Simulation summary

| Formula | Symmetry | System | Method | Electron affinity [eV] |
|---|---|---|---|---|
| InNa3O8P2 | C2/m | (100)-oriented surface, terminated by a half layer of O over Na, from the bulk band edges | HSE06 | 2.8 |
| CrF6Sc | Fm-3m | (111)-oriented surface, terminated by a half layer of Cr over 3 F, from the bulk band edges | r2SCAN+U | 5.1 |